First-principles data

elemental silicon-I, Co$_{i}$–Sn$_{Si}$ complex, charge +1, spin 1, about C2v symmetry, nucleus: Sn with 4 Si at 2.52 to 2.57 Å and 1 Co at 2.85 Å, part of the defect, 2.85 Å from the atom with the most spin by DD-PBE0 on HSE06 geometries -> ∫(ρ↑ − ρ↓) dV over the atom's Voronoi cell -0.006 electrons
rutile tin(IV) oxide (P4$_{2}$/mnm), Cd$_{Sn}$ defect, total magnetic moment 1 μB for q = -1 and 0 μB for q = -2 by r²SCAN (remark: such values missed their lab check) -> ΔE$_{rel}$ at q = -1, initial geometry q = -2 0.50 eV, S$_{HR}$ in charge state -1, from the geometry of charge state -2 9.3, effective phonon energy ħΩ in charge state -1, along the -1/-2 configuration coordinate 39 meV, ΔE$_{rel}$ at q = -2, initial geometry q = -1 0.59 eV, S$_{HR}$ in charge state -2, from the geometry of charge state -1 11, effective phonon energy ħΩ in charge state -2, along the -1/-2 configuration coordinate 42 meV
α-Al2O3 (R-3c), interstitial Ta, net spin 1 μB at charge 0 and 2 μB at charge -1, in a metastable form at charge 0 by HSE06 (remark: one charge is never the lowest (negative U); the spin is unsure; one vibration describes it poorly; from an extrapolated curve; such values missed their lab check) -> S$_{HR}$ in charge state -1, from the geometry of charge state 0 48
perovskite BaTiO3 with 1 La for Ba and 1 Na for Ba in 8 formula units, lowest arrangement found, stress-free, space group Cm, pseudocubic axes a ≤ b ≤ c by GGA-PBEsol (remark: not checked against measurements; the cell is polar, so this may be a frozen ferroelectric's response; includes local shifts around the defects) -> ionic polarization P$_{ion}$ (nominal charges) 21.5 μC/cm2
hydroxylated α-cristobalite SiO$_{2}$(101) (single silanols, 4.9 OH/nm²), band of the Si-O stretch of OH bonded to Si (mixed with the motion of the slab's own bonds; the higher in wavenumber of 2 such; 2 modes per cell) at the reacting site after the step O-SiMe3* + AlMe3 → O-AlMe2* + SiMe4 (earlier: SiMe3(NMe2) binds at O-H and loses NMe2 as HNMe2), cell area 1.6 nm² by GGA-PBEsol (remark: such values missed their lab check in r2SCAN+rVV10; the product may have lower forms) -> mean harmonic wavenumber weighted by IR intensity 962 1/cm
SrO:Be (rock salt, 1 Be_Sr in 16 f.u.), T = 0 K, single domain, constant-strain conditions, stress-free R3m geometry, pseudo-cubic c ≥ b ≥ a by LDA (remark: not checked against measurements) -> ΔD/(ε$_{0}$ ΔE) along c between E = ±1 MV/cm 16.5, field-induced polarization at 1 MV/cm along c (stiffer field polarity) 1.37 μC/cm2, stored energy density U for a 1 MV/cm field in the less polarizable sense of the c axis 0.68 J/cm³, field-induced polarization at 1 MV/cm along c (softer field polarity) 1.37 μC/cm2, stored energy density at 1 MV/cm along c (softer field polarity) 0.69 J/cm³
amorphous Ga-Zn oxide (Ga:Zn = 5:1), Ga atom (bonded to 4 O; 2.56 Å from the defect) at interstitial H (charge -1; as a hydroxyl; nearest metals Zn at 2.5 Å, Ga at 2.5 Å, Ga at 2.6 Å, Ga at 2.6 Å and Ga at 2.8 Å) by r²SCAN (remark: not checked against measurements; a learned potential made the glass; metals trap two of the electrons; without the cell's charged background, about 0.2 eV higher per unit of positive charge; with the core hole its sign may differ) -> initial-state ΔBE(Ga 1s) vs. the Ga mean in the defect-free film -0.24 eV, defect-induced initial-state shift in the Ga 1s binding energy of the same atom 0.08 eV
the gas-phase dissociative electron attachment e⁻ + MnCp(CO)(CNMe) → MnCp(CNMe)⁻ + CO, CNMe: methyl isocyanide by ωB97M-V//ωB97X-D3(BJ) (remark: not checked against measurements; far from the other functionals; a ground state's spin is unsure; spin-contaminated) -> minimum energy thermochemically required for the reaction at 0 K 0.35 eV
hydrolytic cleavage of the silicon–oxygen bond of the SiO$_{2}$ model compound Si(OH)$_{3}$-OSi(OH)$_{2}$F by H2O in an aqueous medium, microsolvated by 3 additional waters, in pure water, associative channel by LC-ωPBE-D3(BJ)/SMD//B3LYP-D4 (remark: this method missed its lab check; in ωB97M-V/SMD it lies below a neighboring minimum, so is no barrier from that side) -> ΔG of TS2 vs. separated reactants (H transfer, 25 °C) 69.3 kJ/mol, free energy of the third transition state (Si-O bond breaking with hydrogen transfer) with respect to the isolated reactants at 25 °C 70.6 kJ/mol
cubic aluminium nitride (F$\bar{4}$3m), Ge_N at the (111) intrinsic stacking fault, net charge -1 e by PBEsol on rescaled r2SCAN geometries (VASP) (remark: not checked against measurements; uncertain by about 0.02 eV from the potential step across the fault) -> dopant segregation energy at the site closest to the fault plane, taken from the side of the polar fault with the lower dopant energy, negative values meaning segregation is favored 0.498 eV, minimum segregation energy over sites near the planar fault, for the side of the polar fault on which the defect has the lower energy, negative if bound to the fault 0.098 eV
reaction Al(C2H5)2(EtCp)* → Al(C2H5)2* + (EtCp)* on Al-terminated Ni2Al3(10-11) by harmonic transition-state theory on rev-vdW-DF2 (remark: this method missed its lab check on barriers; an adsorbate's ring lies on the surface, and has nearly left its metal) -> log10 k$_{f}$(200 °C) in s⁻¹ 12.8, log10 k$_{f}$(300 °C) in s⁻¹ 12.8, log10 k$_{f}$(400 °C) in s⁻¹ 12.8
reaction Ru(tmm)(CO)3* → Ru(CO)3* + tmm* on Ru(10-15) precovered with 2.4 tmm per nm², 1.69 nm² cell, tmm: trimethylenemethane by rev-vdW-DF2 (remark: this method missed its lab check on clean surfaces' barriers; the barrier may be far too high, as the path may not begin at the reactant's lowest pose) -> E$_{TS}$ relative to the gas-phase reactant -2.63 eV
diffusion of Ta along the Σ3 (112) symmetric tilt grain boundary with a [1$\bar{1}$0] tilt axis in bcc Mo by RPBE (remark: the same calculation in r2SCAN missed its lab check) -> energy of substitutional Ta relative to the lowest-energy Ta configuration there 0.00 eV, relative energy of the substitutional Ta–vacancy pair on Mo sites, referenced to the most stable Ta state there 2.42 eV
gaseous InC7H17O2 in the saturated vapor over solid In2(mmp)2(Me)4, P21/c molecular crystal with 2 formula units in the primitive unit cell by r2SCAN-D4//rev-vdW-DF2 (remark: the same calculation in rev-vdW-DF2 missed its lab check on differences between like compounds; melting and decomposition are ignored; this method overstates metal-organics' vapor pressures, on average over tenfold) -> mole fraction in the saturated vapor at a total pressure of 1 Torr 9.5e-07
amorphous In-Zn mixed oxide with a molar In-to-Zn ratio of 1:2, Zn atom (bonded to 4 O; 3.84 Å from the defect) at interstitial H (charge -1; as a hydroxyl; nearest metals Zn at 2.4 Å, Zn at 2.4 Å, Zn at 2.4 Å, Zn at 2.4 Å and In at 2.5 Å) by r²SCAN (remark: such values missed their lab check; a learned potential made the glass; it may ionize in a larger cell; metals trap two of the electrons, and in HSE06 such forms are almost never as stable as charge +1) -> ⁶⁷Zn quadrupole coupling constant (C_Q) -27.4 MHz, asymmetry parameter η of the electric field gradient tensor 0.34
one adsorbed Y atom on an Rh(100) substrate by r2SCAN+rVV10 (remark: this method missed its lab check on metal adatoms; the program warned about an electronic state) -> E$_{ads}$ (vs. isolated atom, negative = bound) -7.079 eV
InGaZnO$_{4}$ (amorphous, quench rate = 270 K/ps), O atom (bonded to 1 In, 1 Ga and 2 Zn; 3.76 Å from the defect) at interstitial H (charge +1; as a hydroxyl; nearest metals Ga at 2.4 Å, Zn at 2.5 Å, Ga at 3.2 Å, Ga at 3.3 Å and In at 3.4 Å) by LAK on r2SCAN geometries (remark: such values missed their lab check; a learned potential made the glass) -> ¹⁷O quadrupole coupling constant (C_Q) 2.36 MHz
monoclinic HfO2 (P21/c), Al on Hf's site next to W on Hf's site, charge +1, atom: W with 7 O at 1.88 to 2.28 Å, part of the defect by HSE06 ΔSCF on r2SCAN geometries (remark: such values missed their lab check, which had only other elements) -> W 4f XPS chemical shift vs. W on the Hf site (q = +2) -0.47 eV
bixbyite yttrium sesquioxide, Va$_{O}$–Ge$_{Y}$ complex, charge -2, spin 1/2, on the Y site with 6 O at a mean 2.28 Å, about C1 symmetry, nucleus: O with 3 Y at 2.15 to 2.23 Å, 3.29 Å from the atom with the most spin by DD-PBE0 on HSE06 geometries -> a$_{iso}$(¹⁷O) -16.4 MHz, anisotropic part b of the ¹⁷O hyperfine interaction (A∥ = a$_{iso}$ + 2b) -4.01 MHz, ¹⁷O quadrupolar coupling constant C$_{Q}$ -0.83 MHz, ∫(ρ↑ − ρ↓) dV over the atom's Voronoi cell 0.038 electrons
GaN(10-10), with one F on each top Ga and one H on each top N, after replacing 3.0 N per nm² by 3 F each, 0.99 nm² cell by r2SCAN+rVV10 (remark: a rebuilt layer, which a real surface needn't reach) -> vacuum level shift relative to the unmodified surface, referenced to the electrostatic potential deep in the slab 0.40 eV
reaction Ti(N(CH3)2)2Cl2* → Ti(CH3NCH2)(N(CH3)2)Cl2* + H* on Al-terminated Al3Ti(110) precovered with 2.9 N(CH3)2 per nm², surface cell area 1.4 nm² by harmonic transition-state theory on optB88-vdW//rev-vdW-DF2 (remark: the same calculation in rev-vdW-DF2 missed its lab check on clean surfaces' barriers; the program warned about an electronic state; the layer rearranges into a higher form than its reference, and a lower one may exist; may be too fast, as any rise to the separated fragments isn't counted) -> log10 γ (reaction probability per gas-phase collision with the surface, no blocking by the layer, 300 °C) -12.0
the second transition state in the aqueous cleavage of the Si-O bond of Si(OH)2F-OH by OH⁻, 3 further explicit waters, etchant at 1 mol/L, associative path; at this point: Si-O breaks and 2 H transfers by ωB97M-V/SMD//B3LYP-D4 -> Wiberg bond index of the Si–O bond to the leaving group 0.28, partial charge on the central Si from IAO population analysis 1.93 e, leaving-oxygen IAO charge -0.79 e
In dopant at the fcc-Cu Σ27[1$\bar{1}$0](115) STGB, 1.00 nm² per solute atom by r²SCAN (remark: not checked against measurements) -> E(solute at its most stable site on either fracture surface) − E(solute on a substitutional site in bulk Cu) -1.37 eV
bare Ir(111), C atom (in C5H5; bonded to H and 2 C, and to Ir of the surface; one of 5 alike) of reacted MgCp2 (split into C5H5Mg (on Ir) and C5H5 (on Ir)), coverage 0.98 per nm² by PBEsol ΔSCF on r2SCAN+rVV10 geometries (remark: not checked against measurements; other products may be lower) -> core-level C 1s binding-energy shift (relative to C bonded to H, 2 C and Mg in gaseous MgCp2, after adding the adsorbate-free surface's work function) -0.13 eV
OH⁻-mediated Ta–O bond scission in the Ta$_{2}$O$_{5}$ model cluster TaO(OH)$_{2}$-OTaO(OH)$_{2}$ in water, 3 additional explicit water molecules, 1 M etchant, hydrolysis by ωB97M-V/SMD//B3LYP-D4 (remark: this method missed its lab check; the metal has fewer neighbors than in many solids, so may react far more easily than its film; the metal may hold too few waters; ωB97M-V's barriers on metals are below measured ones; forms with a further bridge, which can be much lower, were left out) -> effective activation Gibbs energy at 25 °C (maximum rise above the lowest preceding minimum, reactants included) 52.5 kJ/mol, log10(k$_{Eyring}$/s⁻¹) per bond at 25 °C with 1 mol/L etchant 3.6
GeSe glass, reaction Ge-Ge + HF → Ge-F + H-Ge of one molecule with one Ge-Ge bond, reaction at one typical bond 2.5 Å long, with 2 Se and 2 Ge around the attacked germanium and 2 Se and 2 Ge around the outgoing one, whose remaining bonds lie 92°, 99° and 144° from the reacting bond by r2SCAN+rVV10 (remark: a learned potential made the glass) -> ΔZPE of the pre-reaction complex (vs. free molecule + bare glass) 0.04 eV, ΔZPE‡ relative to the separated gas molecule and glass host -0.05 eV, reaction-energy zero-point correction ΔZPE (free gas and pristine glass as reference) 0.00 eV
product complex of the gas-phase abstraction Ru(acac)3 + OH → Ru(CH3C(O)CHC(CH2)O)(acac)2 + H2O, triplet; acac: acetylacetonate by PW6B95-D3(BJ)//ωB97X-D3(BJ) (remark: not checked against measurements) -> ΔH_298 with respect to the isolated reactants -137.6 kJ/mol
monoclinic zirconium(IV) oxide, W$_{Zr}$ defect, charge -1, spin 3/2, about C1 symmetry, nucleus: Zr with 7 O at 2.05 to 2.27 Å, 3.18 Å from the atom with the most spin by r2SCAN on HSE06 geometries (remark: not checked against measurements) -> ⁹¹Zr quadrupole coupling constant C$_{Q}$ -20.0 MHz
alpha-Ga2O3 (R-3c), interstitial F, charge -1, no free-carrier scattering, 1e20 defects/cm³, averaged over directions by PBEsol (partly with r2SCAN force constants) + T-matrix and Boltzmann transport (remark: the same calculation in r2SCAN missed its lab check on dopants that give free carriers; the defect's scattering is probably a little low) -> 300 K lattice thermal conductivity with phonon MFPs boundary-limited to 20 nm 5.35 W/m·K, 300 K lattice thermal conductivity with phonon MFPs boundary-limited to 100 nm 8.16 W/m·K, 300 K lattice thermal conductivity with phonon MFPs boundary-limited to 1000 nm 12.0 W/m·K
bilayer of MoSiGeN4 (N-Ge-N-Mo-N-Si-N from the bottom) on WSi2N4 in AbBcBbA AbBcBbA stacking, registry given bottom first, anions in caps, strained to a shared lattice constant a by rev-vdW-DF2 (remark: not checked against measurements) -> stacking energy relative to AbBcBbA BcCaCcB 59.44 meV per unit cell, interlayer gap Δz between the interfacial atomic planes 3.442 Å, electrostatic potential jump from the vacuum below to the vacuum above 554.8 mV
initially bare Al(110), then modified (added Br: 6.7 per nm²), recoil ejection of Al from the surface, kick along the outward normal to the Al atom, which has 7 Al-Al and 2 Al-Br bonds to the surface and lies 2.24 Å below the highest atom, 0.90 nm² cell at 0 K, one trajectory after a recoil of 9.541 eV by r2SCAN molecular dynamics -> ΔE$_{pot}$ at 239.16 fs 6.19 eV, ΔE$_{pot}$ at 256.16 fs 4.89 eV
β-Si3N4(0001) with 6.0 Si-H and 6.0 NH per nm², etch step (*N)2(*NH)SiH + HCl(g) → (*N)2(*NH)SiCl + H2(g) (HCl replacing H), 1.50 nm² cell by r2SCAN+rVV10 (remark: not checked against measurements) -> energy of adsorption before reaction (negative = favourable) -0.35 eV, reaction energy from separated reactants to separated products -0.98 eV, energy of the adsorbed products relative to the separated reactants -1.04 eV, desorption energy of the gas-phase product 0.06 eV